DFT results

ωB97M-V/C-PCM//B3LYP-D4 with no outer waters and a literature proton hydration energy run on conversion of [VO2(OH)2]⁻ to [VO2Cl(OH)]⁻ in water that consumes one Cl⁻ and one H⁺ and releases one H2O (remark: not checked against measurements, and ωB97M-V/SMD's mean absolute error on binding constants is 8.1 log units) finished: log10 of the equilibrium constant at 25 °C = 3.9
ωB97X-D3(BJ) run on gaseous V(OH)⁻, quartet, anion of: hydroxovanadium finished: harmonic wavenumber (mode 1 of 3 in ascending order) = 545 cm-1, harmonic wavenumber (mode 2 of 3 in ascending order) = 591 cm-1, harmonic wavenumber (mode 3 of 3 in ascending order) = 3843 cm-1